Simulation summary

Calculations on ReMoRuIn18O36 (P3, no. 143) with r2SCAN meta-GGA (remark: the magnetic order is undecided) yield a maximum local moment m_max of 1.64 μ_B, a saturation magnetization of 0.05 T and an E(lowest non-FM order) − E(FM) of 0.0 meV per magnetic atom. Calculations on TaTe4 (P4/ncc, no. 130) with r2SCAN meta-GGA yield a magnetization M of 0.00 μ_B/atom.